We ran DFT-r2SCAN on antiperovskite Ho$_3$InN (element: F) (remark: 4f levels left out) and found that its average binding energy of interstitial F is 4.93 eV/atom, its relative volume change on filling with fluorine is 30.6 %, its inserted F per f.u. is 2 and its ΔE vs. competing phases (F-filled host) is 245 meV/atom.